When HfFeNi4 (space group R3m) is calculated with rVV10, the calculated band-gap energy is 0.00 eV. When a (001)-oriented film of Ti-Ga compound TiGa2 (around 12 angstroms thick, outermost gallium swapped out for indium) is calculated with HSE06, the calculated band-gap energy is 0.00 eV.